With DFT (r2SCAN), we obtain for a film of rhodium germanide on silicon(001) an interfacial energy of 0.305 J/m^2.
With DFT (r2SCAN), we obtain for Y on SiGe(110) an interfacial energy of -2.41 J/m^2.
Calculations on a film of nickel antimonide on Ga$_{2}$AsP(001) with DFT (r2SCAN) yield an interfacial energy of 0.927 J/m^2.
Calculations on HfSi2 on ZnS(110) with DFT (r2SCAN) yield an interfacial energy of 0.241 J/m^2.
Calculations on a film of cobalt disilicide on boron arsenide (110) with DFT (r2SCAN) yield an interfacial energy of 1.49 J/m^2.
Calculations on a film of niobium disilicide on boron arsenide (110) with DFT (r2SCAN) yield an interfacial energy of 1.73 J/m^2.
Calculations on a film of molybdenum on InAlP$_{2}$(001) with DFT (r2SCAN) yield an interfacial energy of 0.741 J/m^2.
With DFT (r2SCAN), we obtain for a film of chromium on zinc telluride (110) an interfacial energy of 1.96 J/m^2.